1. CrCo₃ [P4/mmm, #123], neutral Cr vacancy, 32-atom host supercell, Co-rich regime: r2SCAN+rVV10 (remark: doubtful) defect formation energy 0.71 eV
2. LaTi₂AlO₆ [Pmc2₁, #26], neutral O vacancy (site 1 of 4), 40-atom host supercell, chemical potentials taken from the elemental phases: BEEF-vdW (remark: doubtful: it includes the strain energy of another functional's geometry) defect formation energy 5.37 eV
3. Pd₇Cu₂ [P-31m, #162], neutral Pd vacancy (next to 6 Cu and 6 Pd), 27-atom host supercell, Pd-rich regime: HSE06 (remark: doubtful: it includes the strain energy of another functional's geometry) defect formation energy 1.43 eV
4. RuRh₃Al₄ [Pmmm, #47], neutral Rh vacancy (site 2 of 2), 32-atom host supercell, chemical potentials taken from the elemental phases: HSE06 (remark: doubtful: it includes the strain energy of another functional's geometry) defect formation energy 3.19 eV